r²SCAN+rVV10 gives a surface Rh atom (bonded to H and 9 Rh, and to Si of the adsorbate; 0.1 Å above the adsorbate-free surface's top heavy atom) beside the adsorbed product of the step SiH2Cl* → SiH2* + Cl* (earlier: SiH2Cl2 dissociates at its bond to Cl) on clean Rh(111) surface (at a coverage of 1.01/nm²) (remark: the product may have lower forms) a bonded Rh–H distance of 1.73 Å, a minimum bond distance r$_{min}$(Rh–Rh) of 2.66 Å, a max. Rh-Rh bond distance of 2.74 Å and a Rh–Si bond length to the adsorbate of 2.28 Å. r²SCAN+rVV10 gives m-phase Hf$_{0.5}$Zr$_{0.5}$O$_2$ (P21/c) containing calcium at 3.12% and tantalum at 6.25% of all cations (0 GPa, Zr$_{15}$Hf$_{14}$Ta$_2$CaO$_{64}$ quasirandom supercell, single configuration) a CN_eff(Ca) of 6.8, an average length of bonds to Ca of 2.288 Å, a CN_eff(O) of 3.4 and an average length of bonds to O of 2.129 Å. r²SCAN+rVV10//rev-vdW-DF2 predicts that the reaction MoO2Br2(g) + 5/2 SiH4(g) → MoSi2(s) + 1/2 SiBr4(g) + 3 H2(g) + 2 H2O(g) (remark: this method missed its lab check, putting depositions too far uphill) has an electronic energy of reaction of -2.95 eV, a ΔG at 200 °C with each gas at 1 bar of -3.59 eV, a ΔG at 300 °C with each gas at 1 bar of -3.77 eV and a ΔG at 400 °C with each gas at 1 bar of -3.95 eV. PBEsol (partly with r²SCAN force constants) + T-matrix and Boltzmann transport predicts that a N interstitial defect in bromellite (BeO) (direction-averaged, q = -1, n$_{def}$ = 1e20 cm⁻³, carrier-phonon scattering not included) (remark: the same calculation in r2SCAN missed its lab check on dopants that give free carriers; the defect's scattering is probably a little low) has a κ$_L$ (300 K, massless defect, IFC perturbation only) of 168 W/mK. rev-vdW-DF2 predicts that the AlH(CH$_3$) adsorbate on the Al termination of Al$_3$Ti(110) with an existing CH$_3$CH(CH$_3$)O adlayer (3.6 CH$_3$CH(CH$_3$)O nm⁻²) (surface cell area 1.4 nm²) (remark: this method missed its lab check on clean surfaces; the layer rearranges into a higher form than its reference, and a lower one may exist) has a formation energy referenced to solid aluminum and CH$_4$ gas of -0.39 eV and an E$_{ads}$ − E$_{ads}$(clean surface), positive if weaker of -0.21 eV. r²SCAN+rVV10 predicts that the reaction Si-O + H2 → Si-H + H-O of one molecule with one Si-O bond in amorphous phase of La$_2$Si$_2$O$_7$ (breaking one 1.64 Å bond picked to give a low-energy product, where the target Si has 4 bonds to O and the outgoing O has 1 to Si and 2 to La, the breaking one meeting the others at 96° and 108°) (remark: barely checked against measurements; a learned potential made the glass; other bonds change too; probably about 0.2 eV too low, to judge by coupled cluster on molecules; the search is unsure in glasses with a metal; the highest of 3 saddles; a higher saddle may lie on the way) has a barrier height ΔE‡ relative to the infinitely separated molecule and glass of 1.42 eV. PBE0-D3(BJ)//ωB97X-D3(BJ) gives the gas-phase ligand exchange TaH2(CH3)Cl2 + BH3 → TaH3Cl2 + BH2CH3 (remark: not checked against measurements) a 298 K reaction enthalpy of -18.6 kJ/mol. DD-PBE0 on HSE06 geometries predicts that an O dopant on a C site next to a C antisite on the Si site in 4H-CSi (P6$_3$mc) (4H polytype, charge +1, spin 1/2, on the hexagonal site of C and the quasi-cubic site of Si, about Cs symmetry, nucleus: Si with 4 C at 1.88 to 1.91 Å, 2.68 Å from the atom with the most spin) has a ∫(ρ↑ − ρ↓) dV over the atom's Voronoi cell of 0.036 electrons. ωB97M-V/SMD//B3LYP-D4 predicts that the aqueous cleavage of the Si-O bond of SiF-O at a corner of the prism Si6O9, on the edge between its two triangles, whose other corners bear H (a cluster model of SiO2) by HF with H3O⁺ (3 more waters included explicitly, 1 mol dm⁻³ etchant with its components already associated, proceeds associatively, not by the lowest path found) (remark: this method missed its lab check) has a free energy of activation ΔG$_{act}$ (25 °C, max. rise from reactants or any prior minimum) of 63.6 kJ/mol. harmonic transition-state theory on rev-vdW-DF2 gives the reaction SiH3Cl* → SiH2Cl* + H* on Si-terminated C54-TiSi2(111) precovered with 5.9 I per nm² (1.36 nm² cell) (remark: this method missed its lab check on clean surfaces' barriers; the layer has a lower arrangement that the search missed; the saddle has no imaginary mode on a rigid slab; the surface itself rearranges; the layer rearranges into a higher form than its reference, and a lower one may exist) a base-10 logarithm of the forward reaction rate constant in s⁻¹ at 200 °C of 5.5, a base-10 logarithm of the forward reaction rate constant in s⁻¹ at 300 °C of 6.4 and a base-10 logarithm of the forward reaction rate constant in s⁻¹ at 400 °C of 7.0. transition-state theory on r²SCAN+rVV10 gives one triplet O2 molecule in amorphous phase of Y$_2$Si$_2$O$_7$ (at one cell's bottleneck, in a ring of 2 Y, 3 Si and 5 O atoms, centred 1.61 Å from the nearest atom of the undisturbed glass, closest contact O to O 2.32 Å) (remark: not checked against measurements; a learned potential made the glass; bonds of the glass change; the search can miss sites where the gas takes an electron or reacts; a lower path may be missing; uncertain by an order of magnitude or more; a real film may be far more permeable) a common logarithm of that cell's permeation coefficient in mol/(m s Pa) for a dilute gas at 25 °C of -68.6, a common logarithm of that cell's permeation coefficient in mol/(m s Pa) for a dilute gas at 200 °C of -49.1, a common logarithm of that cell's permeation coefficient in mol/(m s Pa) for a dilute gas at 400 °C of -39.1 and a common logarithm of that cell's permeation coefficient in mol/(m s Pa) for a dilute gas at 900 °C of -29.0. RPBE on r²SCAN geometries gives the recoil ejection of O from the surface of a-Si$_2$N$_2$O with 1.7 NH$_2$/nm², 3.4 OH/nm² and 3.4 NH/nm² (O bonded to 2 Si atoms of the slab and 2.79 Å lower than the highest atom, initial velocity along the outward normal, 1.18 nm² supercell, T = 0 K) (remark: not checked against measurements; a learned potential made the glass) an energy to remove a neutral O atom to infinity without relaxation of 8.81 eV.